Computed values

Calculations on Mo(PhEt)2 adsorbed on Mo(110) precovered with 0.6 PhEt per nm² (1.75 nm² cell, PhEt: ethylbenzene) with optB88-vdW//rev-vdW-DF2 (remark: the same calculation in rev-vdW-DF2 missed its lab check on clean surfaces) yield a change in adsorption energy from the clean surface (positive if weaker) of 0.07 eV. Calculations on NH3 adsorbed on Ru(0001) precovered with 1.3 cod per nm² (1.59 nm² cell, cod: 1,5-cyclooctadiene) with rev-vdW-DF2 (remark: this method missed its lab check on clean surfaces; the clean surface's cell may differ in width) yield a change in adsorption energy from the clean surface (positive if weaker) of 0.22 eV.